| Crystal | Symmetry | System | Method | Remark | Result |
|---|---|---|---|---|---|
| GaAl2BP4 | R3m | - | GFN1-xTB (tight binding) | - | V/N 19.4 Å3/atom |
| Au2Ga2Se3Te | C2 | - | PET-OMat-S (machine-learned potential) | - | formation energy -0.30 eV atom⁻¹ |
| Mg2Y6Ga3Si | I4mm | (001) in-plane biaxial strain of -2.4% | r²SCAN | - | V/N 23.6 Å3/atom |
| Mg5In | R32 | - | DFT-LDA | - | density of states N(E) averaged over approximately EF ± 0.2 eV 0.420 states/eV per atom |
| Sc2ZnAg | Fm-3m | - | PET-OMat-S (machine-learned potential) | - | V/N 19.6 Å3/atom |
| In5AlP6 | P3m1 | - | PET-OMAD-S (machine-learned potential) | without LO-TO splitting | highest-frequency Γ mode without LO–TO splitting 419 1/cm |
| Nb4Au | C2/m | - | MACE-MPA-0 (machine-learned potential) | without LO-TO splitting | highest-frequency Γ mode without LO–TO splitting 202 1/cm |
| Rh3Cu6InSn2 | C2/m | - | vdW-DF-cx | doubtful: it includes the strain energy of another functional's geometry | mixing energy relative to RhCu2In and RhCu2Sn in the P4/mmm structure -7.112 meV/atom |